With DFT (PBEsol), we obtain for Na<sub>5</sub>InF<sub>8</sub> (R-3m) (R-3m before relaxation) a formation energy from the elements of -2.7 eV per atom.